Calculated properties

r²SCAN run on C (space group Fd-3m), interstitial Mg, charge +2 finished: Mg–C interatomic distance (4 closest C neighbours) = 1.74 angstrom, spring constant along the Mg–C axis for each of the 4 nearest C atoms = 31.5 eV/Å², distance from Mg to each of its 5th through 10th closest C neighbors = 1.92 angstrom, Mg–C stretching force constant for the 5th to 10th nearest C atoms = 14.7 eV/Å²
HSE06 run on 4H-SiC, Mg on the C site (MgC), 4H structure, magnesium shifted off the quasicubic carbon site to an interstitial-like position next to the vacancy, charge state +4 (remark: from a small supercell, whose images affect the defect strongly) finished: d(Mg–C) for the nearest C atom among the neighbours of Mg and of its original site = 2.13 angstrom, d(Mg–Si) for the nearest Si atom among the neighbours of Mg and of its original site = 2.35 angstrom, length of each of the 2nd through 3rd shortest Mg–Si contacts, counting neighbors of Mg and of its unrelaxed position = 2.45 angstrom, magnesium–silicon separation for the 4th closest Si in the combined coordination environment of Mg and its unrelaxed site = 2.89 angstrom